DFT results

orthorhombic CuBSe2 [Pna21] by HSE => cell volume per atom 17.0 Å^3/atom